Relaxed structures from a DFT study of these cases:
- a regular As-As bond with added Cl near the interface of Al2O3 on As-terminated In0.5Ga0.5As(001)
- a regular As-As bond near the interface of Al2O3 on As-terminated In0.5Ga0.5As(001)

They can include metastable forms and reference structures, such as a clean host or a free molecule. Learned potentials proposed many of the starting structures, and made any amorphous part.

A periodic cell (Al58As56ClGa24H4In24O81, charge +3), relaxed in HSE06:
248
Lattice="11.849 0 0 0 11.7451 0 -0.5169 -0.4714 31.2563" pbc="T T T"
As 7.968 2.086 0.237
As 4.136 4.715 0.184
As 0.573 6.506 0.217
As 8.276 7.789 0.21
As 0.906 0.708 0.268
As 10.614 4.798 0.287
H 5.215 5.762 0.41
As 9.695 9.773 0.615
As 3.733 9.515 0.928
In 6.185 8.866 1.423
In 11.816 2.812 1.535
In 5.678 2.953 1.594
Ga 2.443 5.764 1.649
Ga 8.574 0.072 1.732
Ga 9.078 5.923 1.819
In 11.73 8.552 1.773
Ga 2.542 11.616 1.83
As 3.847 7.626 2.606
As 4.13 1.381 3.037
As 7.371 4.444 2.974
As 10.079 1.499 3.076
As 1.41 4.226 3.224
As 7.344 10.281 3.244
As 1.234 10.179 3.298
As 10.163 7.319 3.453
In 5.652 -0.035 4.644
Ga 2.837 2.837 4.613
Ga 8.665 2.904 4.554
Ga 2.701 8.759 4.609
In 11.521 0.013 4.67
In 5.931 5.734 4.698
Ga 8.74 8.825 4.735
In 11.71 5.69 4.751
As 7.3 1.439 6.039
As 4.156 4.378 6.037
As 1.422 1.393 6.062
As 10.003 4.292 6.118
As 1.44 7.251 6.106
As 7.313 7.367 6.131
As 4.086 10.199 6.072
As 10.055 10.262 6.198
Ga 2.74 -0.081 7.569
Ga 8.637 -0.022 7.576
In 11.652 2.83 7.557
In 5.743 2.892 7.569
Ga 2.781 5.809 7.567
Ga 8.669 5.807 7.579
In 11.674 8.724 7.591
In 5.655 8.773 7.604
As 4.126 1.405 9.008
As 10.045 1.385 9.02
As 1.39 4.34 8.983
As 4.127 7.232 9.043
As 10.029 7.273 9.032
As 7.272 10.245 9.015
As 7.302 4.362 9.054
As 1.402 10.199 9.055
In 5.714 -0.051 10.531
In 11.619 -0.094 10.503
Ga 2.754 2.889 10.46
Ga 8.699 2.865 10.469
In 11.601 5.745 10.482
Ga 2.745 8.678 10.5
Ga 8.614 8.751 10.479
In 5.686 5.788 10.563
As 1.35 1.46 11.896
As 1.341 7.201 11.936
As 4.167 10.111 11.924
As 9.981 10.211 11.934
As 7.326 1.454 11.958
As 4.097 4.293 12.021
As 10.052 4.254 11.983
As 7.271 7.28 11.987
Ga 2.744 -0.096 13.176
In 11.49 8.609 13.329
Ga 8.682 -0.002 13.427
Ga 8.615 5.718 13.366
In -0.197 2.829 13.531
In 5.77 2.884 13.502
Ga 2.671 5.748 13.456
In 5.708 8.711 13.569
As 1.2 10.312 14.515
As 4.153 1.208 14.719
As 9.97 7.093 14.833
As 4.007 7.182 14.937
As 7.468 10.203 14.886
As 7.276 4.434 15.022
As 10.063 1.403 15.067
As 1.38 4.253 15.073
Ga 2.49 8.843 15.917
In 5.866 -0.074 16.298
Ga 2.901 2.619 16.27
Ga 8.752 8.577 16.399
In 11.562 11.4 16.387
Ga 8.691 2.992 16.465
In 11.503 5.72 16.454
In 5.62 5.838 16.629
As 3.59 10.632 17.311
As 0.667 7.964 17.377
As 6.585 8.105 17.459
As 1.898 0.65 17.665
As 4.582 3.591 17.706
H 8.511 0.404 17.772
As 7.383 1.417 17.84
As 10.626 9.45 17.878
As 10.014 4.482 18.267
H 1.221 7.788 18.77
Cl 3.672 9.483 19.246
Al 3.041 3.961 19.435
O 9.608 -0.265 19.756
O 1.429 4.64 19.799
O 6.869 5.904 19.846
O 0.043 1.909 19.927
Al -0.132 3.712 19.905
Al 6.904 7.849 19.854
Al 8.626 5.718 19.974
Al 1.617 1.002 20.098
O 6.913 9.626 20.192
O 4.59 0.334 20.318
Al 7.482 1.728 20.311
O 8.794 7.481 20.387
Al 10.429 1.017 20.506
O 9.171 2.309 20.549
O 2.792 2.412 20.458
Al 8.336 10.644 20.531
O 3.838 5.133 20.594
O 6.082 2.773 20.74
Al 5.647 10.803 20.749
Al 4.497 1.935 20.784
Al 5.479 5.758 20.911
O 7.161 0.143 21.04
Al 2.146 5.798 21.104
O 5.451 7.515 21.125
O 1.19 -0.176 21.281
O 2.634 7.463 21.503
O 11.194 3.8 21.64
O 8.758 4.934 21.6
O 0.397 6.332 21.684
Al 9.852 8.213 21.66
O -0.289 8.844 21.863
O 9.148 9.84 21.881
Al 9.36 3.308 22.034
Al 4.139 8.298 22.071
O 4.749 10.02 22.115
O 10.557 0.706 22.283
O 6.247 5.107 22.433
Al 0.674 10.352 22.374
O 4.371 2.628 22.509
Al 6.162 3.309 22.484
Al 1.076 7.803 22.465
O 7.791 2.528 22.636
O 2.02 4.743 22.575
Al 0.214 4.932 22.71
Al 2.753 3.23 22.939
Al 7.932 5.856 22.927
O 9.262 7.136 22.982
O 1.944 9.356 23.083
Al 9.759 10.81 23.219
Al 11.443 1.821 23.347
O 1.275 2.406 23.367
O 10.112 2.96 23.698
Al 4.8 10.942 23.656
O 5.91 0.715 23.766
O 4.098 7.695 23.786
O 11.425 10.669 23.828
O 8.496 -0.017 24.012
Al 7.503 1.439 24.003
O 3.561 0.464 24.204
O 1.176 7.308 24.202
O 6.104 3.125 24.329
O 7.095 6.999 24.291
O 8.321 4.813 24.397
O -0.384 5.119 24.405
O 6.135 9.98 24.436
Al 4.67 1.879 24.492
O 9.056 9.403 24.541
Al 8.821 7.681 24.616
Al 2.571 8.538 24.626
O 3.264 3.243 24.705
Al 5.399 7.161 24.835
Al 9.956 4.245 24.929
O 3.776 9.918 24.933
O -0.001 1.316 25.008
Al 7.729 10.422 24.971
Al 6.668 4.616 25.107
Al 1.533 2.289 25.28
O 5.095 5.458 25.312
Al -0.108 -0.366 25.406
Al 0.74 6.116 25.449
Al 3.03 -0.37 25.748
O 7.943 1.627 25.796
Al 3.589 4.586 25.867
O 9.673 6.967 25.917
O 2.414 5.832 26.005
O 1.364 10.653 25.986
Al 5.341 9.812 26.053
O 4.988 1.849 26.297
O 1.013 3.55 26.33
O 2.478 1.217 26.358
O 5.358 8.06 26.386
O 2.232 8.352 26.403
O 10.391 0.017 26.538
O 9.866 3.412 26.477
Al 9.561 1.63 26.616
O 7.143 10.246 26.621
Al 6.599 2.277 26.746
O 6.813 4.046 26.751
O 4.387 10.984 27.014
O 0.269 6.629 27.162
Al 10.346 7.681 27.346
O 11.182 9.246 27.35
Al 1.169 9.475 27.42
O 3.591 3.764 27.468
Al 2.217 6.902 27.541
Al 3.563 1.95 27.566
Al 1.146 3.535 28.052
Al 5.235 7.552 28.097
Al 10.728 10.845 28.051
O 8.563 8.381 28.193
Al 7.787 9.958 28.237
Al 9.721 3.657 28.338
Al 6.77 4.783 28.346
O 3.892 6.437 28.27
O 6.937 1.918 28.404
O 9.421 1.874 28.397
O 6.637 6.537 28.457
O 0.584 11.057 28.463
O 1.936 2.044 28.712
O -0.462 4.08 28.656
O 1.778 5.181 28.694
O 8.464 4.843 28.76
O 10.255 6.705 28.834
O 1.838 8.363 28.765
Al 4.802 11.116 28.758
O 9.118 11.056 28.751
O 4.498 1.237 28.946
Al -0.03 5.809 28.944
Al 3.653 4.793 28.977
O 4.736 9.021 28.953
Al 8.439 6.784 29.061
O 6.614 11.039 29.069
Al 8.054 0.746 29.213
O 5.473 4.018 29.241
Al 1.655 0.384 29.46
O 3.081 10.918 29.474
Al 5.729 2.276 29.676
Al 3.105 9.134 29.718
H 9.569 9.512 30.437

A periodic cell (Al58As56ClGa24H4In24O81, charge +1), relaxed in HSE06:
248
Lattice="11.849 0 0 0 11.7451 0 -0.5169 -0.4714 31.2563" pbc="T T T"
As 0.904 0.718 0.219
As 4.153 4.71 0.215
As 7.973 2.081 0.268
As 8.106 7.736 0.269
As 10.634 4.811 0.393
H 5.258 5.732 0.432
As 0.643 6.477 0.506
As 3.442 9.32 0.644
As 9.583 9.681 0.653
In 11.788 2.738 1.556
In 5.774 8.713 1.55
Ga 2.631 11.451 1.593
Ga 8.514 -0.01 1.749
In 5.704 2.913 1.679
Ga 8.987 5.914 1.848
Ga 2.609 5.705 1.894
In 11.671 8.588 1.879
As 4.088 1.285 2.997
As 10.076 1.372 3.103
As 7.363 4.394 3.094
As 4.171 7.179 3.167
As 7.231 10.161 3.198
As 1.396 4.101 3.281
As 1.368 10.115 3.284
As 10.117 7.263 3.501
Ga 8.668 2.813 4.556
Ga 2.779 8.622 4.649
In 5.63 11.645 4.622
In 11.565 11.594 4.648
Ga 2.825 2.704 4.654
In 5.692 5.696 4.665
Ga 8.625 8.73 4.746
In 11.697 5.624 4.755
As 1.392 1.272 6.1
As 7.291 1.347 6.054
As 4.149 4.186 6.137
As 10 4.213 6.134
As 1.422 7.17 6.142
As 7.254 7.205 6.135
As 4.092 10.139 6.115
As 10.015 10.161 6.179
Ga 8.633 -0.108 7.563
In 5.74 2.758 7.615
In 11.644 2.751 7.555
Ga 2.768 5.685 7.561
Ga 8.644 5.731 7.568
In 11.633 8.635 7.584
In 5.67 8.674 7.594
Ga 2.729 11.572 7.596
As 10.03 1.31 9.026
As 1.371 4.251 9.015
As 4.107 7.15 9.038
As 7.269 10.162 9.026
As 4.113 1.298 9.066
As 7.295 4.277 9.07
As 10.007 7.185 9.052
As 1.373 10.103 9.067
In 5.714 -0.149 10.548
Ga 2.748 2.813 10.475
Ga 8.694 2.797 10.47
In 5.677 5.721 10.548
In 11.591 5.671 10.485
Ga 2.732 8.592 10.492
Ga 8.608 8.679 10.48
In 11.612 11.584 10.495
As 1.339 1.389 11.913
As 1.33 7.129 11.948
As 4.151 10.028 11.94
As 9.973 10.153 11.94
As 7.32 1.388 11.966
As 4.09 4.238 12.034
As 10.043 4.188 12
As 7.256 7.214 11.996
Ga 2.742 -0.16 13.18
In 11.49 8.559 13.321
Ga 8.683 -0.052 13.423
Ga 8.611 5.665 13.363
In -0.199 2.774 13.535
In 5.771 2.834 13.495
Ga 2.669 5.696 13.463
In 5.704 8.651 13.574
As 1.192 10.26 14.527
As 4.15 1.161 14.721
As 9.961 7.057 14.829
As 7.464 10.164 14.886
As 7.27 4.393 15.025
As 3.998 7.137 14.954
As 10.056 1.362 15.08
As 1.374 4.208 15.081
Ga 2.494 8.811 15.932
In 5.878 -0.098 16.299
Ga 2.905 2.587 16.266
In 11.504 5.698 16.44
Ga 8.752 8.549 16.39
In 11.56 11.366 16.39
Ga 8.688 2.963 16.465
In 5.629 5.811 16.628
As 3.595 10.619 17.309
As 0.664 7.936 17.391
As 6.581 8.091 17.452
As 1.896 0.63 17.656
As 4.598 3.564 17.695
H 8.514 0.39 17.796
As 7.384 1.401 17.856
As 10.619 9.419 17.883
As 10.01 4.491 18.262
H 1.203 7.748 18.788
Cl 3.659 9.497 19.262
Al 3.06 3.977 19.409
O 9.651 -0.232 19.76
O 1.452 4.666 19.76
O 6.894 5.929 19.825
Al 6.928 7.886 19.841
O 0.06 1.947 19.902
Al -0.115 3.747 19.877
Al 8.646 5.749 19.971
Al 1.626 1.031 20.077
O 6.948 9.669 20.167
O 4.633 0.372 20.308
Al 7.5 1.763 20.327
O 2.808 2.429 20.417
O 8.808 7.514 20.392
Al 10.455 1.062 20.511
O 9.187 2.349 20.54
Al 8.373 10.682 20.526
O 3.862 5.17 20.55
O 6.1 2.809 20.732
Al 4.51 1.973 20.773
Al 5.691 10.848 20.75
Al 5.503 5.793 20.886
O 7.2 0.174 21.053
Al 2.176 5.838 21.057
O 5.484 7.555 21.094
O 1.189 -0.134 21.266
O 2.677 7.504 21.452
O 11.207 3.847 21.606
O 8.779 4.981 21.601
O 0.427 6.387 21.606
Al 9.871 8.25 21.663
O -0.274 8.889 21.848
O 9.166 9.877 21.884
Al 9.375 3.349 22.027
Al 4.176 8.346 22.039
O 4.791 10.067 22.106
O 10.579 0.775 22.282
O 6.264 5.154 22.407
Al 1.119 7.855 22.398
Al 0.675 10.404 22.371
O 4.374 2.697 22.483
Al 6.173 3.357 22.476
O 2.027 4.783 22.526
O 7.805 2.567 22.624
Al 0.222 4.999 22.648
Al 7.947 5.911 22.925
Al 2.766 3.289 22.956
O 9.298 7.181 22.993
O 1.966 9.409 23.035
Al 9.75 10.82 23.255
Al 11.45 1.879 23.358
O 1.288 2.459 23.378
O 10.123 3.024 23.686
O 4.137 7.743 23.744
Al 4.824 11.001 23.652
O 5.919 0.783 23.758
O 11.433 10.728 23.824
O 8.509 0.039 24.026
Al 7.51 1.497 24.013
O 1.261 7.315 24.099
O 3.578 0.538 24.178
O 7.113 7.067 24.245
O 6.123 3.182 24.311
O -0.369 5.179 24.335
O 8.335 4.866 24.389
O 6.167 10.054 24.433
Al 4.684 1.945 24.506
O 9.069 9.456 24.531
Al 8.826 7.729 24.63
Al 2.609 8.586 24.577
O 3.287 3.323 24.701
Al 5.422 7.206 24.812
Al 9.982 4.313 24.921
O 3.793 9.982 24.889
O -0.014 1.391 25.027
Al 7.751 10.481 25.008
Al 6.702 4.647 25.122
Al 1.525 2.367 25.287
O 5.141 5.503 25.3
Al 0.834 6.124 25.34
Al -0.116 -0.297 25.412
Al 3.05 -0.294 25.719
O 7.924 1.683 25.81
Al 3.641 4.648 25.882
O 1.379 10.745 25.944
O 2.483 5.901 25.965
O 9.607 6.99 25.956
Al 5.358 9.86 26.044
O 2.493 1.302 26.333
O 4.983 1.982 26.305
O 1.001 3.667 26.292
O 5.363 8.103 26.344
O 2.248 8.437 26.327
O 10.339 0.043 26.497
O 9.884 3.465 26.462
Al 9.553 1.677 26.617
O 7.154 10.266 26.638
Al 6.599 2.34 26.795
O 6.844 4.103 26.765
O 0.314 6.724 26.926
O 4.449 11.121 26.915
Al 10.598 7.564 27.263
O 11.167 9.261 27.277
Al 1.158 9.554 27.352
O 3.54 3.862 27.497
Al 2.164 6.988 27.498
Al 3.53 2.043 27.588
Al 1.137 3.661 28.023
Al 10.659 10.833 28.012
Al 5.232 7.622 28.075
Al 9.72 3.712 28.329
O 3.86 6.526 28.26
Al 7.73 10.018 28.299
O 9.409 1.936 28.382
Al 6.785 4.855 28.365
O 6.616 6.588 28.44
O 8.445 8.463 28.387
O 0.504 11.13 28.378
O 6.938 2.025 28.453
O 1.89 2.136 28.659
O -0.469 4.107 28.705
O 1.705 5.306 28.724
O 1.804 8.455 28.666
O 9.086 11.119 28.748
Al 4.786 11.225 28.682
O 8.491 4.92 28.766
O 10.362 6.76 28.846
O 4.73 9.16 28.806
O 4.494 1.342 28.936
Al 3.645 4.902 29.013
O 6.581 11.169 29.047
Al 8.465 6.862 29.117
Al 8.033 0.807 29.236
O 5.463 4.104 29.24
O 3.012 11.047 29.217
Al 1.578 0.456 29.375
Al -0.067 5.739 29.357
Al 3.083 9.281 29.601
Al 5.71 2.365 29.726
H 9.487 9.422 30.483
